## SiH2I2 on the fluorinated (111) surface of bixbyite Y2O3 carrying 3.1 bridging F atoms per nm², coverage 0.52 per nm², intact
ωB97M-V//r2SCAN+rVV10 results
remark: not checked against measurements; at best metastable, as a reacted form is lower in r2SCAN+rVV10
adsorption energy E_ads (negative = exothermic): -1.55 eV

## a shorted capacitor of polar (Pca21) HfO2 (001) between W(110) electrodes, 8 cation planes thick, bcc W strained to fit the film, abrupt single-domain model, polarization counted from cubic fluorite, with 1/2 O removed and 1/2 N added for each outermost cation at its top interface, polarized away from the top interface
RPBE on r2SCAN+rVV10 geometries results
remark: not checked against measurements; includes any change in the interface's reconstruction
energy change from the stoichiometric interface (relative to O2 and N2 at 0 K, uncorrected): 1.85 eV per O replaced